Q: What does r2SCAN+rVV10 with HSE06 band edges give for a film of Zr3Al3C5 (0001) (P6_3/mmc) on KMgF3 (100) (Pm-3m) (remark: this method failed a lab check: a barrier's change between two metals on one substrate)?
A: The electron barrier height is 1.80 eV and the hole barrier height is 8.00 eV.